SrCa2Mg6N6 (P-31m); DFT (PBEsol); computed band gap: 1.99 eV